Calculated properties

formula	symmetry	system	theory	energy relative to the unstrained cell [meV/atom]	uniaxial stress, positive in tension [GPa]
hexagonal diamond Si	P63/mmc	+0.8% uniaxial strain along [11-20]	PET-OMAD-S (machine-learned potential)	0.480	0.972